First-principles data

Within r2SCAN shifted to the HSE06 gap, wolframite TaInO₄ is found to have an onset of direct absorption at 1 per μm of 5.53 eV, a calculated onset above band gap of 0.21 eV, an onset of direct absorption at 10 per μm of 5.78 eV, a direct absorption at 589 nm of 0.00 per μm and an efficiency of an ideal solar cell 0.5 μm thick by direct absorption of 0.0 %.
C₄H₁₆Br₆N₂Sn in Pnnm, orthorhombic was studied in r2SCAN+rVV10, where its nearest neighbours (N–H) equals 1.03 Å, its nearest neighbours (H–C) equals 1.08 Å and its nearest neighbours (Sn–Br) equals 2.62 Å.
Bi₂MnTi₄ in I4/mcm, tetragonal was studied in DFT-r2SCAN, where its states at Fermi level with spin-orbit coupling equals 0.41 per eV per atom.
Ta₃Si in P4₂/n, tetragonal was studied in DFT-r2SCAN, where its bulk modulus equals 221 GPa.
CeCsTeS in P6̄m2, hexagonal was studied in r2SCAN+rVV10 shifted to the HSE06 gap, where its refractive index at 589 nm (across c) equals 2.39 and its refractive index at 589 nm (along c) equals 2.27.
TaLiFr₂Te₄ in Fddd, orthorhombic was studied in r2SCAN+rVV10, where its mean Bader basin volume (Fr) equals 46.9 Å³, its mean Bader basin volume (Li) equals 3.9 Å³, its mean Bader basin volume (Ta) equals 18.8 Å³ and its mean Bader basin volume (Te) equals 54.6 Å³.
Ta5Mn in P4/mmm was studied in DFT-r2SCAN, where its resistivity times mean free path along worst axis equals 17.0 ×10⁻¹⁶ Ω m².
Within DFT-r2SCAN, Ag₂IrMg₆ in P3̄m1, trigonal is found to have a states at the Fermi level of 0.36 per eV per atom.
Within DFT-r2SCAN, Mg₁₂Ca in I4/mmm, tetragonal is found to have a plasma frequency of 4.70 eV, a rms Fermi velocity of 7.22 ×10⁵ m/s, a resistivity times mean free path of 17.2 ×10⁻¹⁶ Ω m², a lowest plasma frequency of 4.40 eV, a highest plasma frequency of 5.26 eV and a resistivity times mean free path along best axis of 14.9 ×10⁻¹⁶ Ω m².
SnTa₂Ti in P4/mmm, tetragonal was studied in DFT-r2SCAN, where its resistivity times mean free path along worst axis equals 14.3 ×10⁻¹⁶ Ω m².
Within DFT-HSE06, Np₂CsCl₆ in C2/m, monoclinic is found to have a calculated band gap of 1.3 eV.
RhV₁₅ in Pm3̄m, cubic was studied in DFT-r2SCAN, where its interband ε2 (3 eV) equals 25 and its interband ε2 (5 eV) equals 8.2.